Calculated properties

We ran r²SCAN on an O atom (bonded to 3 In and 1 Zn; 3.14 Å from the defect) at an O vacancy holding two H (charge +2; as one H on metal and a hydroxyl; the missing O was bonded to 1 In and 2 Ga; nearest metals Ga at 1.7 Å, In at 2.2 Å, Ga at 2.5 Å, Zn at 3.0 Å and Ga at 3.5 Å) in low-density a-InGaZnO$_4$ (ρ = 5.53 g/cm³) (remark: such values missed their lab check; a learned potential made the glass) and found that its ¹⁷O quadrupole coupling constant (C_Q) is 1.69 MHz and its η (EFG) is 0.85.
When an O atom (bonded to 1 In and 2 Ga; 2.93 Å from the defect) at an O vacancy (charge +2; the missing O was bonded to 1 Ga and 2 Zn; nearest metals Zn at 2.4 Å, Zn at 2.5 Å, Ga at 3.0 Å, Zn at 3.6 Å and Zn at 3.6 Å) in amorphous multicomponent oxide with In, Ga and Zn cations in a mole ratio of 1:1:2 is calculated with r²SCAN (remark: such values missed their lab check; a learned potential made the glass), the ¹⁷O quadrupole coupling constant (C_Q) is 4.67 MHz and the η (EFG) is 0.88.
We ran r²SCAN on an O atom (bonded to 1 In, 1 Ga and 2 Zn; 2.87 Å from the defect) at an O vacancy (charge 0; the missing O was bonded to 1 In, 1 Ga and 1 Zn; nearest metals In at 1.1 Å, Zn at 1.8 Å, Ga at 2.9 Å, Zn at 3.1 Å and Zn at 3.3 Å) in amorphous multicomponent oxide with In, Ga and Zn cations in a mole ratio of 1:1:4 (remark: such values missed their lab check; a learned potential made the glass) and found that its ¹⁷O quadrupole coupling constant (C_Q) is 3.41 MHz and its η (EFG) is 0.62.
When an O atom (bonded to 1 In, 1 Ga and 1 Zn; 3.22 Å from the defect) at interstitial H (charge -1; as a hydroxyl; nearest metals Ga at 2.3 Å, In at 2.7 Å, In at 2.7 Å, Zn at 3.1 Å and In at 3.2 Å) in amorphous multicomponent oxide with In, Ga and Zn cations in a mole ratio of 3:1:2 is calculated with LAK on r²SCAN geometries (remark: such values missed their lab check; a learned potential made the glass; metals trap two of the electrons, and in HSE06 such forms are almost never as stable as charge +1; includes a lasting rearrangement of the glass), the ¹⁷O quadrupole coupling constant (C_Q) is 3.11 MHz.